Computed values

Compound, Space group, Theory, Result
Na3LiCr2O8, Amm2, PBEsol, mean bond length at the Li site for 4-fold coordination 2.139 Å
NaLi3Al4O8, C2, PBEsol, mean bond length at the Li site for 4-fold coordination 2.042 Å; mean bond length at the Na site for 4-fold coordination 2.210 Å
NaLiAg2In4S8, C2, PBEsol, mean bond length at the Li site for 4-fold coordination 2.477 Å; mean bond length at the Na site for 4-fold coordination 2.645 Å
NaLiCrO4, Cmcm, PBEsol, mean bond length at the Li site for 4-fold coordination 2.015 Å